As measured, unstrained TiO2 (rutile, P42/mnm) has a band gap of 3.0 eV (direct). When rutile titanium dioxide (space group P4_2/mnm) (+5.4% shear strain between [110] and [001]) is calculated with HSE06, the theoretical energy band gap is 3.27 eV.

We ran PBE on TaZn2 (space group P6_3/mmc) (+1% biaxial strain in the (0001) plane) and found that its theoretical energy band gap is 0.00 eV.